DFT results

Formula  Space group  Theory  net magnetic moment μ [μB per atom]
orthorhombic LiCd5As3Se  Ibca  r²SCAN+rVV10  0.0